{"compound": "non-crystalline SiO2 with 4.1 surface OH groups per square nanometer", "system": "reaction O-H* + Ru(tmm)(CO)3 → O-Ru(CO)3(tmm·H)* (Ru(tmm)(CO)3 = tricarbonyl(trimethylenemethane)ruthenium) at a full inhibitor layer of butyltrihydroxysilane (bound by Si(nBu)(OH)3 + H* → SiC4H11O2* + H2O; 2.8 per nm²), 1.45 nm² cell, gas at 10 Pa", "method": "transition-state theory on optB88-vdW//r2SCAN+rVV10", "remark": "not checked against measurements; from a constrained structure, not a true saddle; one patch of a glass that a learned potential made; the product can fall back, so it assumes a further step that takes 1 s; the slab has a lower form; the true top may be higher; with estimated vibrations", "log10 of the net rate per site in s⁻¹, ignoring competing reactions (150 °C)": -10.3, "log10 of the net rate per site in s⁻¹, ignoring competing reactions (250 °C)": -11.1, "log10 of the net rate per site in s⁻¹, ignoring competing reactions (350 °C)": -11.6}
{"compound": "(0001)-oriented β-Si3N4 surface exposing 6.0 Si-H sites/nm² and 6.0 NH sites/nm²", "system": "reaction Si-H* + HfCl4 → Si-HfCl3* + HCl, 1.50 nm² cell, gas at 10 Pa", "method": "transition-state theory on ωB97M-V//r2SCAN+rVV10", "remark": "r2SCAN+rVV10 missed its lab check on sticking probabilities; with estimated vibrations", "log10 of the net rate per site in s⁻¹, ignoring competing reactions (150 °C)": -22.6, "log10 of the net rate per site in s⁻¹, ignoring competing reactions (250 °C)": -18.5, "log10 of the net rate per site in s⁻¹, ignoring competing reactions (350 °C)": -15.7, "log10 of the net rate per site in s⁻¹, ignoring competing reactions (450 °C)": -13.7}